First-principles data

crystal  space group  theory  result  measured
alpha-MnAs  -  DFT-r2SCAN  calculated density 6.20 g/cc; formation energy ΔEcp relative to the most competing phases -65 meV atom⁻¹  density 6.18 g/cm³
Zn3Sm  #194  DFT-PBE  atomic volume 20 Å³/atom  -
ZrScNaS4  #11  the learned potential PET-MAD  energy above the crystal of the most stable alternative structure found, with both relaxed and evaluated by a machine-learned potential -12 meV atom⁻¹  -
Be2CoB2  #71  DFT-r2SCAN  magnetic moment 0.0 μB per atom  -
ReKO4  #88  DD-r2SCANH with spin-orbit coupling  bandgap difference (lowest direct − fundamental, DD-r2SCANH) 0.00 eV  -
GaCd2AgTe4  #121  DFT-r2SCAN  ΔHf -0.5 eV per atom  -
MgBaLi2N2  #115  DFT-r2SCAN  bulk modulus B0 68 GPa  -
AlFe3La  #129  DFT-PBE  calculated density 6.19 g/cc; formation energy ΔEcp relative to the most competing phases 87 meV atom⁻¹; cohesive energy 4.56 eV per atom; total DOS at the Fermi energy 0.82 per eV per atom  -